{"formula": "In4NAs3", "sg": "#160", "case": "under biaxial strain of -0.8% in the (0001) plane", "xc": "r²SCAN", "remark": "without LO-TO splitting", "ω_max(Γ) [1/cm]": 498}
{"formula": "RbSrBiBr6", "sg": "#149", "xc": "optPBE-vdW", "remark": "without LO-TO splitting", "ω_max(Γ) [1/cm]": 152}
{"formula": "LaNiN", "sg": "#131", "xc": "MACE-MPA-0 (machine-learned potential)", "remark": "without LO-TO splitting", "ω_max(Γ) [1/cm]": 644}
{"formula": "Mn3Pb", "sg": "#225", "xc": "MACE-MPA-0 (machine-learned potential)", "remark": "not the ground state; without LO-TO splitting", "ω_max(Γ) [1/cm]": 186}
{"formula": "YZnP", "sg": "#187", "xc": "SevenNet-0 (machine-learned potential)", "remark": "without LO-TO splitting", "ω_max(Γ) [1/cm]": 311}
{"formula": "Ti2V2Ru", "sg": "#166", "xc": "MACE-MPA-0 (machine-learned potential)", "remark": "without LO-TO splitting", "ω_max(Γ) [1/cm]": 255}
{"formula": "In6AlAs6P", "sg": "R3m", "xc": "r²SCAN", "remark": "without LO-TO splitting", "ω_max(Γ) [1/cm]": 426}
{"formula": "Cu2ZnSnSeTe3", "sg": "#8", "case": "+3% (001) biaxial strain, out-of-plane dimension fixed", "xc": "GGA-PBEsol", "remark": "without LO-TO splitting", "ω_max(Γ) [1/cm]": 183}
{"formula": "CdHg3ZnS5", "sg": "R3m", "case": "at 1 GPa", "xc": "Stillinger-Weber (force field)", "remark": "without LO-TO splitting", "ω_max(Γ) [1/cm]": 453}
{"formula": "orthorhombic Cu2GeSe3", "case": "under biaxial strain of +0.5% in the (001) plane", "xc": "r²SCAN", "remark": "without LO-TO splitting", "ω_max(Γ) [1/cm]": 267}
{"formula": "NaLaBi2O6", "sg": "#146", "xc": "GGA-PBEsol", "remark": "without LO-TO splitting", "ω_max(Γ) [1/cm]": 500}
{"formula": "TiWIr6", "sg": "#123", "xc": "GGA-PBEsol", "remark": "without LO-TO splitting", "ω_max(Γ) [1/cm]": 233}
{"formula": "In4Al4NAs7", "sg": "R3m", "xc": "GGA-PBEsol", "remark": "without LO-TO splitting", "ω_max(Γ) [1/cm]": 686}
{"formula": "RbTlCuAuI4", "sg": "#5", "case": "uniaxially strained by -1% along [100]", "xc": "GGA-PBEsol", "remark": "without LO-TO splitting", "ω_max(Γ) [1/cm]": 248}
{"formula": "VMo2Mn", "sg": "#216", "xc": "MACE-MPA-0 (machine-learned potential)", "remark": "without LO-TO splitting", "ω_max(Γ) [1/cm]": 240}
{"formula": "LaPdAs", "sg": "#109", "xc": "r²SCAN", "remark": "without LO-TO splitting", "ω_max(Γ) [1/cm]": 228}